Compound  Symmetry  Functional  Remark  Computed least direct gap [eV]
SmBiTe3  R3m  HSE06+D3  4f levels left out  1.27